Calculations on promethium bismuth oxide (PmBiO₄) (#15) with DFT (r2SCAN) yield a mean Pm Bader volume of 15.4 Å^3, a mean Bi Bader volume of 13.3 Å^3 and a mean O Bader volume of 13.8 Å^3.

Calculations on C₅H₅N₆NaO (#14) with r2SCAN+rVV10 yield an n-type DOS effective mass of 7.6 m_0, a 300 K effective density of conduction-band states NC of 5.3e+20 cm⁻³, a gap to the next-higher conduction band of 0.00 eV, an effective mass of holes of 4.8 m_0, a mh* (DOS) of 6.8 m_0 and a Nv at room temperature of 4.4e+20 cm⁻³.

Calculations on SrMg₂Cu intermetallic (#63) with DFT (r2SCAN) yield a C_abs/V of a small sphere in water (400–700 nm) of 19 μm²/μm³ and a C_abs/V of a small sphere in water (700–1350 nm) of 6.1 μm²/μm³.

Calculations on Tl2Ca4O6(CO3) (Imm2) with DFT (r2SCAN) yield a hole eff. mass (c direction) of 1.1 m_0, a hole effective mass along a of 2.1 m_0 and a mh* along b of 17 m_0.

Calculations on PS₃Sc₈Se₃ (#166) with DFT (r2SCAN) yield a Fermi-level density of states of 0.46 per eV per atom.

Calculations on thallium mercury zirconium chloride (Tl₂Hg₂ZrCl₆) (#12) with r2SCAN+rVV10 yield a number of 3p electrons per chlorine atom in filled states of 5.4 and a chlorine 3p band centre (filled states only, valence band top at zero) of -2.96 eV.

With r2SCAN+rVV10, we obtain for anti-K2NiF4-type OSb₂Sr₄ a bulk modulus divided by modulus of rigidity of 1.47, a compressional wave velocity of 4.31 km s⁻¹, a transverse speed of sound of 2.58 km s⁻¹, a Debye sound velocity vD of 2.85 km s⁻¹, a Debye temperature θD of 273 K and a minimum phonon thermal conductivity of 0.54 W/m·K.

With r2SCAN+rVV10, we obtain for strontium calcium magnesium selenide (Sr₂CaMgSe₄) (#10) an electron effective mass at 14° from [101̄] of 0.41 m_0 and a conduction-band effective mass normal to that direction of 0.45 m_0.

With DFT (r2SCAN), we obtain for Li₂Sn₅ intermetallic (#127) an ωp of 7.55 eV, an RMS Fermi velocity of 11.7 ×10⁵ m/s, a ρ0λ product of 10.7 ×10⁻¹⁶ Ω m², a minimum unscreened plasma frequency of 7.46 eV, a Drude plasma energy (maximum over directions) of 7.74 eV and a ρλ along the most favorable axis of 10.1 ×10⁻¹⁶ Ω m².

With DFT (r2SCAN), we obtain for bismuth nickel telluride (BiNiTe) (#31) a Bi-6s N(EF) per eV per Bi atom of 0.069, a Bi-6p N(EF) per eV per Bi atom of 0.37, a Ni-3d N(EF) per eV per Ni atom of 0.75, a Te-5s N(EF) per eV per Te atom of 0.048 and a Te-5p N(EF) per eV per Te atom of 0.51.

Calculations on NiIr₅ intermetallic (#8) with DFT (r2SCAN) yield a minimum Ir–Ir interatomic distance of 2.64 Å and a Ni–Ir nearest-neighbor distance of 2.65 Å.

Calculations on Sr₆Zn₅In intermetallic (#65) with DFT (r2SCAN) yield a calculated Eg of 0.00 eV.

With DFT (r2SCAN), we obtain for CaScSn intermetallic (#62) a volume of 28.3 Å3/atom.

Calculations on C6H16N2O7P2Zn (P-1) with r2SCAN+rVV10 yield an energy spacing of the two uppermost valence bands of 0.09 eV.

With DFT (r2SCAN), we obtain for zirconium tin carbide MAX phase (#194) a Fermi-level density of states of 0.39 per eV per atom.

With DFT (r2SCAN), we obtain for HfTi₂Bi intermetallic (#123) a Hf-5d N(EF) per eV per Hf atom of 0.54, a Ti-3d N(EF) per eV per Ti atom of 1.17, a Bi-6s N(EF) per eV per Bi atom of 0.007 and a Bi-6p N(EF) per eV per Bi atom of 0.10.

With DFT (r2SCAN), we obtain for Ba5PtAg2O (Cmc21) a Fermi-level density of states of 0.53 per eV per atom.

Calculations on SSe₂Y₂ (#71) with r2SCAN+rVV10 yield an a-axis electron effective mass of 0.26 m_0, an electron effective mass along c of 0.45 m_0 and a me* along b of 1.8 m_0.

Calculations on Sc₄Au₂ZnGa intermetallic (#166) with DFT (r2SCAN) yield a C11 of 165 GPa, a C12 of 73.9 GPa, a C13 of 61.9 GPa, a C33 of 155 GPa, a C44 of 25.9 GPa and a C14 of -18.7 GPa.

Calculations on K2Pd(OH)6 (R-3) with DFT (r2SCAN) yield a C11 of 58.3 GPa, a C12 of 22.5 GPa, a C13 of 32.6 GPa, a C33 of 56.3 GPa, a C44 of 27.4 GPa and a C14 of 8.2 GPa.

With r2SCAN+rVV10, we obtain for AsP (#10) a ⟨q_Bader⟩(As) of 0.13 e and a ⟨q_Bader⟩(P) of -0.13 e.

Calculations on RuAuAl₂ intermetallic (#65) with DFT (r2SCAN) yield a real part of the dielectric function at 633 nm of -3.9 and an imaginary part of the dielectric function at 633 nm of 11.

With r2SCAN+rVV10, we obtain for rubidium cerium actinium telluride (Rb₃CeAc₂Te₆) (#12) a Ce–Te nearest-neighbor distance of 3.24 Å, an Ac–Te nearest-neighbor distance of 3.33 Å and a Rb–Te nearest-neighbor distance of 3.64 Å.

Calculations on yttrium gallium germanide (Y₈GaGe₅) (#82) with DFT (r2SCAN) yield a number of 4s electrons per germanium atom in filled states of 1.4, a band center ε_4s − EF of occupied Ge states of -7.92 eV, a number of 4p electrons per germanium atom in filled states of 3.2 and a band center ε_4p − EF of occupied Ge states of -1.66 eV.